First-principles data

FeO(NO3) (Pna21)
functional: r²SCAN+U+rVV10
maximum local moment m_max: 3.59 μB
spontaneous magnetization: 0.00 T
energy change from FM to the most stable non-FM ordering: -301 meV per magnetic atom

Ca15CuO16 (I-4m2)
functional: r²SCAN0
remark: the magnetic order is undecided
maximum local moment m_max: 0.76 μB
spontaneous magnetization: 0.03 T
energy change from FM to the most stable non-FM ordering: 0.0 meV per magnetic atom

Cu3S2 (R32, #155)
functional: r2SCAN
maximum local moment m_max: 0.17 μB
spontaneous magnetization: 0.13 T
absolute value of the spin polarization at EF: 44 %
energy change from FM to the most stable non-FM ordering: 9 meV per magnetic atom

Ag6Be2GaSn2MoTe12 (Fmm2, #42)
functional: r²SCAN+rVV10
remark: the magnetic order is undecided
maximum local moment m_max: 0.74 μB
spontaneous magnetization: 0.01 T
absolute value of the spin polarization at EF: 64 %
energy change from FM to the most stable non-FM ordering: 1 meV per magnetic atom

Ti2In5 (P4/mbm, #127)
functional: r2SCAN
maximum local moment m_max: 0.80 μB
spontaneous magnetization: 0.00 T
absolute value of the spin polarization at EF: 0.00 %
energy change from FM to the most stable non-FM ordering: -14 meV per magnetic atom

PaPo2 (P-3m1, #164)
functional: r²SCAN+D4
maximum local moment m_max: 1.06 μB
spontaneous magnetization: 0.00 T
energy change from FM to the most stable non-FM ordering: -1 meV per magnetic atom

CsLaCo2Ni2Ge4 (P-4m2, #115)
functional: r2SCAN
maximum local moment m_max: 1.50 μB
spontaneous magnetization: 0.00 T
absolute value of the spin polarization at EF: 0.00 %
energy change from FM to the most stable non-FM ordering: -29 meV per magnetic atom

CaRhO3 (R-3, #148)
functional: r2SCAN
remark: the magnetic order is undecided
maximum local moment m_max: 0.50 μB
spontaneous magnetization: 0.19 T
absolute value of the spin polarization at EF: 99 %
energy change from FM to the most stable non-FM ordering: 1 meV per magnetic atom